Calculated properties

We ran scalar-relativistic Hartree-Fock on an isolated Ar⁰–Te⁰ atom pair (lowest-energy electronic solution found, vs. two non-interacting atoms) (remark: not checked against measurements) and found that its pair potential V(r) at r = 3.25 Å is 0.220 eV and its pair potential V(r) at r = 3.5 Å is 0.105 eV. We ran vdW-DF2 on SiBr4 adsorbed on the bare (111) facet of Cu (coverage 1.14 per nm², reacted: split into SiBr3 (on Cu) and Br (on Cu), 1 Br-Si bond opened) (remark: the same calculation in r2SCAN+rVV10 missed its lab check; other products may be lower) and found that its reactive adsorption energy E_ads vs. gas-phase adsorbate (more negative = stronger binding) is -1.17 eV.